First-principles data

[r2SCAN+rVV10] 4H-polytype SiC(000-1) with a single H on each top C atom, after it has adsorbed 6.1 HCl per nm², removal of one surface atom as CCl4(g), 0.98 nm² cell (remark: not checked against measurements; a rebuilt layer, which a real surface needn't reach; an upper bound; on the hexagonally stacked one of this polytype's two terraces): lowest removal energy found among the sites, with any ligands supplied by the surface = 10.46 eV
[HSE06//r2SCAN+rVV10] GaN(0001), with NH2 on three in four of the top Ga atoms and NH3 on the rest, after replacing 2.9 NH2 per nm² by Br, removal of one surface atom as GaBr3(g), 1.05 nm² cell (remark: not checked against measurements; a rebuilt layer, which a real surface needn't reach; an upper bound; the polar slab has an unscreened field): lowest removal energy found among the sites, with any ligands supplied by the surface = 5.16 eV
[RPBE//r2SCAN+rVV10] Nb(110) slab, initially bare, with F surface coverage of 26.1 atoms per square nanometre, removal of one surface atom as NbF4(g), 0.92 nm² cell (remark: not checked against measurements; a rebuilt layer, which a real surface needn't reach; an upper bound): lowest removal energy found among the sites, with any ligands supplied by the surface = 1.24 eV
[r2SCAN+rVV10] (110) face of W carrying half a monolayer of O adatoms in threefold hollows with 2×1 periodicity, following adsorptive uptake of 3.5 Cl per nm², removal of one surface atom as W(g), 1.13 nm² cell (remark: not checked against measurements; an upper bound): lowest removal energy found among the sites, with any ligands supplied by the surface = 9.69 eV